harmonic transition-state theory on optB88-vdW//rev-vdW-DF2 run on the reaction Ru(acac)3* + O* → Ru(acac)2* + CH3C(O)2CHC(CH3)O* on Ru(10-11), acac: acetylacetonate (remark: the same calculation in rev-vdW-DF2 missed its lab check on barriers; the saddle is only one stage's, and another may be higher; the barrier may be far too high, as the path may not begin at the reactant's lowest pose; DFT didn't follow the whole path) finished: log10 of the reverse rate constant in s⁻¹ at 300 °C, per site at unit coverages = 0.7